First-principles data

crystal, space group, method, result
Ba2RuO3(BO3), "R3m, no. 160", r2SCAN, highest magnetic moment on any atom 1.30 μ_B; volume magnetization μ_0M 0.00 T; energy change from FM to the most stable non-FM ordering -21 meV per magnetic atom
intermetallic ReNi2Ir, "Pmmn, no. 59", r2SCAN, E_form -0.03 eV atom⁻¹